{"compound": "Sr2MnMoN4", "space_group": "Pmmn", "method": "r²SCAN", "3d orbital population per Mn atom (occupied states)": 5.3, "mean energy of the filled manganese 3d states measured from the valence band edge [eV]": -2.76, "4d orbital population per Mo atom (occupied states)": 3.9, "mean energy of the filled molybdenum 4d states measured from the valence band edge [eV]": -4.60, "2p orbital population per N atom (occupied states)": 4.4, "mean energy of the filled nitrogen 2p states measured from the valence band edge [eV]": -3.26}
{"compound": "triclinic Rb2(C6HO4Cl2)2(C6H2O4Cl2)·6H2O", "space_group": "No. 2", "method": "r²SCAN+rVV10", "2p orbital population per O atom (occupied states)": 4.7, "mean energy of the filled oxygen 2p states measured from the valence band edge [eV]": -4.49, "3p orbital population per Cl atom (occupied states)": 5.0, "mean energy of the filled chlorine 3p states measured from the valence band edge [eV]": -3.65}
{"compound": "tetragonal LaTeCl", "space_group": "No. 129", "method": "r²SCAN+rVV10", "5d orbital population per La atom (occupied states)": 1.7, "4f orbital population per La atom (occupied states)": 0.2, "mean energy of the filled lanthanum 4f states measured from the valence band edge [eV]": -1.93, "5s orbital population per Te atom (occupied states)": 1.7, "mean energy of the filled tellurium 5s states measured from the valence band edge [eV]": -10.11, "5p orbital population per Te atom (occupied states)": 4.5}
{"compound": "C11H15N3O3", "space_group": "P-1", "method": "r²SCAN+rVV10", "2p orbital population per N atom (occupied states)": 3.3, "mean energy of the filled nitrogen 2p states measured from the valence band edge [eV]": -4.46}
{"compound": "tetragonal Ca2PtGa7", "space_group": "No. 115", "method": "r²SCAN", "5d orbital population per Pt atom (occupied states)": 9.1, "occupied Pt 5d band centre relative to EF [eV]": -3.40, "4s orbital population per Ga atom (occupied states)": 1.1, "occupied Ga 4s band centre relative to EF [eV]": -6.91, "4p orbital population per Ga atom (occupied states)": 2.4, "occupied Ga 4p band centre relative to EF [eV]": -3.58}
{"compound": "triclinic MnIn2Se3S", "space_group": "No. 1", "method": "r²SCAN+rVV10", "3d orbital population per Mn atom (occupied states)": 5.3, "mean energy of the filled manganese 3d states measured from the valence band edge [eV]": -2.56, "5s orbital population per In atom (occupied states)": 1.0, "mean energy of the filled indium 5s states measured from the valence band edge [eV]": -6.16, "5p orbital population per In atom (occupied states)": 1.6, "4p orbital population per Se atom (occupied states)": 4.6}
{"compound": "monoclinic CsCuPaS4", "space_group": "No. 11", "method": "r²SCAN+rVV10", "5p orbital population per Cs atom (occupied states)": 6.0, "occupied Cs 5p band centre relative to EF [eV]": -8.40, "3d orbital population per Cu atom (occupied states)": 9.5, "occupied Cu 3d band centre relative to EF [eV]": -2.81, "6d orbital population per Pa atom (occupied states)": 2.8, "5f orbital population per Pa atom (occupied states)": 1.7}
{"compound": "Gd2Fe17N3", "space_group": "R-3m", "method": "r²SCAN", "2p orbital population per N atom (occupied states)": 4.3, "occupied N 2p band centre relative to EF [eV]": -5.43}
{"compound": "orthorhombic AgCuSn2S4", "space_group": "No. 42", "method": "r²SCAN", "5p orbital population per Sn atom (occupied states)": 1.9, "3p orbital population per S atom (occupied states)": 4.7, "occupied S 3p band centre relative to EF [eV]": -3.96}
{"compound": "monoclinic Cs2CrPu3O12", "space_group": "No. 12", "method": "r²SCAN+U", "5p orbital population per Cs atom (occupied states)": 5.9, "mean energy of the filled cesium 5p states measured from the valence band edge [eV]": -7.08, "3d orbital population per Cr atom (occupied states)": 4.0, "mean energy of the filled chromium 3d states measured from the valence band edge [eV]": -2.49, "6d orbital population per Pu atom (occupied states)": 1.6, "mean energy of the filled plutonium 6d states measured from the valence band edge [eV]": -3.87}
{"compound": "LaSc2Pd3", "space_group": "P4/mmm", "method": "r²SCAN", "4d orbital population per Pd atom (occupied states)": 9.3, "occupied Pd 4d band centre relative to EF [eV]": -3.44}
{"compound": "triclinic C13H16N6O", "space_group": "No. 2", "method": "r²SCAN+rVV10", "2p orbital population per N atom (occupied states)": 3.7, "mean energy of the filled nitrogen 2p states measured from the valence band edge [eV]": -5.06}
{"compound": "rhombohedral Sc4Pt2Ag", "space_group": "No. 166", "method": "r²SCAN", "3d orbital population per Sc atom (occupied states)": 1.8, "occupied Sc 3d band centre relative to EF [eV]": -2.19, "5d orbital population per Pt atom (occupied states)": 9.0, "occupied Pt 5d band centre relative to EF [eV]": -3.96, "4d orbital population per Ag atom (occupied states)": 9.7, "occupied Ag 4d band centre relative to EF [eV]": -5.64}
{"compound": "tetragonal Na2Zn2O3", "space_group": "No. 96", "method": "r²SCAN", "3d orbital population per Zn atom (occupied states)": 9.9, "mean energy of the filled zinc 3d states measured from the valence band edge [eV]": -4.73, "2p orbital population per O atom (occupied states)": 5.4, "mean energy of the filled oxygen 2p states measured from the valence band edge [eV]": -2.17}
{"compound": "orthorhombic SrPtAu2In", "space_group": "No. 44", "method": "r²SCAN", "5p orbital population per In atom (occupied states)": 2.2, "occupied In 5p band centre relative to EF [eV]": -3.57}
{"compound": "triclinic C10H20CaN2O8S2", "space_group": "No. 2", "method": "r²SCAN+rVV10", "1s orbital population per H atom (occupied states)": 0.7, "mean energy of the filled hydrogen 1s states measured from the valence band edge [eV]": -4.77, "3p orbital population per S atom (occupied states)": 1.5, "mean energy of the filled sulfur 3p states measured from the valence band edge [eV]": -6.02}